DFT results

Crystal & Space group & Case & Method & Remark & Result \\
\hline
ordered Hf$_{0.75}$Zr$_{0.25}$N & R-3m & - & PBE & - & cell length a 3.218 Å; unit-cell parameter c 31.64 Å; theoretical density 11.99 g/cm3; nearest-neighbor distance averaged over all atoms 2.265 Å; minimum nearest-neighbour distance 2.246 Å \\
BN & - & Se substituting for N in a sheet, 1 in 16 & LDA & doubtful & valence band maximum below the vacuum level 3.07 eV \\
Mn3Co2IrGe6 & Cmmm & - & WC & - & computed band gap E$_g$ 0.00 eV \\
ZrV$_2$ & I4$_1$/amd & at a (001) biaxial strain of -1.2% & BLYP & - & DOS within ~0.4 eV of E$_F$ 1.677 states/eV per atom \\